Computed values

| Crystal | Symmetry | Case | Theory | Result |
|---|---|---|---|---|
| Li<sub>2</sub>BaSrBi<sub>2</sub> (11-20) surface | #164 | t<sub>film</sub> = 4.9 Å | HSE06 | mean distance to the nearest neighbour 2.953 Å; distance between the film's outermost nuclei 2.772 Å; shortest distance between two atoms 2.796 Å |
| V<sub>5</sub>Cr<sub>4</sub>Ni (110) surface | #123 | t<sub>film</sub> = 4.1 Å | r²SCAN | mean distance to the nearest neighbour 2.309 Å; distance between the film's outermost nuclei 1.903 Å; shortest distance between two atoms 2.287 Å |
| MnCoZn<sub>2</sub> (100) surface | #139 | t<sub>film</sub> = 3.6 Å | r²SCAN | mean distance to the nearest neighbour 2.545 Å; distance between the film's outermost nuclei 2.159 Å; shortest distance between two atoms 2.527 Å |
| La<sub>2</sub>Fe<sub>2</sub>Al<sub>2</sub>C (010) surface | #12 | t<sub>film</sub> = 4.2 Å | r²SCAN | mean distance to the nearest neighbour 2.142 Å; distance between the film's outermost nuclei 2.628 Å; shortest distance between two atoms 1.735 Å |
| InSbSe<sub>3</sub> | #156 | 2D slab, 1-layer | HSE06+D3 | mean distance to the nearest neighbour 2.750 Å; height between the outermost atoms 6.515 Å; lattice constant a 3.989 Å |
| CaCuAl (100) surface | #62 | t<sub>film</sub> = 3.5 Å | r²SCAN | mean distance to the nearest neighbour 2.577 Å; distance between the film's outermost nuclei 2.040 Å; shortest distance between two atoms 2.449 Å |
| NbReS<sub>4</sub> | #2 | 2D slab, 1-layer | r2SCAN+D3(BJ) | mean distance to the nearest neighbour 2.401 Å; height between the outermost atoms 3.520 Å; lattice constant a 6.552 Å; lattice constant b 11.36 Å |
| Pd8Au3 | - | (100) film, about 8 Å thick ({510} on the underlying cubic axes), with Ag for the outermost Pd | PBEsol | mean distance to the nearest neighbour 2.735 Å; height between the outermost atoms 8.095 Å; distance from a replaced site to the nearest atom of the rest of the film 2.754 Å |
| Sc<sub>2</sub>PdAg (110) surface | #123 | t<sub>film</sub> = 7.0 Å | r²SCAN | mean distance to the nearest neighbour 2.785 Å; distance between the film's outermost nuclei 4.715 Å; shortest distance between two atoms 2.653 Å |
| InAlP<sub>2</sub> (110) surface | #122 | t<sub>film</sub> = 4.0 Å | HSE06 | mean distance to the nearest neighbour 2.343 Å; distance between the film's outermost nuclei 2.629 Å; shortest distance between two atoms 2.287 Å |
| Ta<sub>2</sub>WMo<sub>2</sub> (010) surface | #42 | t<sub>film</sub> = 9.1 Å | r²SCAN | mean distance to the nearest neighbour 2.721 Å; distance between the film's outermost nuclei 6.965 Å; shortest distance between two atoms 2.689 Å |
| YCuPb | - | (10-10) film, about 8 Å thick, with Au for the outermost Cu | PBEsol | mean distance to the nearest neighbour 2.836 Å; height between the outermost atoms 6.937 Å; distance from a replaced site to the nearest atom of the rest of the film 2.869 Å |